Calculated properties

Formula  System  Theory  Remark  Result
unsupported (001) nanosheet comprising 6 cationic layers of orthorhombic Pca21-HfO₂  polar axis ∥ c, 1×2 cell (52 Å²), F⁻ added on the (+) face and O→F substitution on the (−) face, 1 each per cell  HSE06 on r2SCAN+rVV10 geometries  this method missed its lab check; the k-mesh can miss a band edge  bulk-referenced ionization potential of the positively polarized surface 9.11 eV; IP (bulk VBM, P⁻ surface) 9.32 eV
a free-standing (010) film of 6 cation layers cut from polar orthorhombic (Pca21) Hf0.5Zr0.5O2  polar axis c, Hf and Zr in alternate planes, with 2 × (O added as a peroxide) on each face per 27 Å² cell  r2SCAN+rVV10  the same calculation in HSE06 missed its lab check; the k-mesh can miss a band edge  ionization energy from the bulk VBM averaged over both surfaces 9.41 eV
M-phase (P21/c) ZrO₂ (100) film with 7 layers of metal ions and vacuum on both sides  adsorbate-free  r2SCAN+rVV10  not checked against measurements; the k-mesh can miss a band edge  ionization energy (IE) on the side with the higher vacuum energy 7.48 eV; ionisation energy on the lower-vacuum-level side 7.19 eV; EA (higher-vacuum-level surface) 3.57 eV; electron affinity of the surface with the lower vacuum level 3.29 eV; calculated bandgap energy (counting any surface states) 3.90 eV